DFT results

InCuSiS₄ [I4̄] | r²SCAN shifted to the HSE06 gap | refractive index at long wavelengths 2.41 | electronic permittivity 5.82 | refractive index at 589 nm 2.57 | birefringence at long wavelengths 0.055 | birefringence at 589 nm 0.069 | Abbe number 10
inverse spinel magnesium indate [Imma] | r²SCAN shifted to the HSE06 gap | refractive index at long wavelengths 1.92 | electronic permittivity 3.69 | refractive index at 589 nm 1.98 | birefringence at long wavelengths 0.044 | birefringence at 589 nm 0.047 | Abbe number 19
Mn₂KCs₂Cl₇ [I4/mmm] | r²SCAN+U+rVV10 shifted to the HSE06 gap | refractive index at long wavelengths 1.72 | electronic permittivity 2.95 | refractive index at 589 nm 1.74 | birefringence at long wavelengths 0.001 | birefringence at 589 nm 0.001 | Abbe number 40
NaH₂As₃O₉ [P1̄] | r²SCAN shifted to the HSE06 gap | refractive index at long wavelengths 1.70 | electronic permittivity 2.88 | refractive index at 589 nm 1.72 | birefringence at long wavelengths 0.028 | birefringence at 589 nm 0.029 | Abbe number 50